compound  symmetry  theory  result
CaCo3P2  C2/m  r²SCAN  μ<sub>0M</sub> 0.036 T; spin polarisation at the Fermi level 10 %
Cs2TiSe4  C2/m  r2SCAN+rVV10  mean atomic volume 36 Å³/atom
Y<sub>3</sub>FeO<sub>6</sub>  Cmc2<sub>1</sub>  r2SCAN+U  m<sub>e</sub>* along a 10 mₑ; m<sub>e</sub>*[001] 12 mₑ; effective mass of electrons along the crystallographic b axis 18 mₑ
Sc<sub>4</sub>GaSbN  Cmcm  r²SCAN  magnetic moment per atom 0.1 μ_B/atom